Computed values

Pt3Ru4Ni2 (C2/m)
functional: r²SCAN
net magnetic moment: 0.00 μB per atom

molybdenum trioxide (Pna2_1)
functional: r²SCAN
electron density of states mass: 1.3 m_e
effective density of conduction states at 300 K: 3.9e+19 per cm³
distance to the next conduction band: 0.00 eV
hole mass: 3.3 m_e
hole density of states mass: 6.8 m_e
effective density of valence states at 300 K: 4.4e+20 per cm³

Sn2S3O12 (R-3)
functional: HSE06
calculated least direct gap: 4.65 eV
calculated band gap with spin-orbit coupling: 4.65 eV
calculated least direct gap with spin-orbit coupling: 4.65 eV

In4Rh3Ni (I4/mmm)
functional: r²SCAN
remark: elastically unstable
elastic constant (C11): 254 GPa
elastic constant (C12): 88.5 GPa
elastic constant (C13): 140 GPa
elastic constant (C33): 210 GPa
elastic constant (C44): 77.3 GPa
elastic constant (C66): -14.4 GPa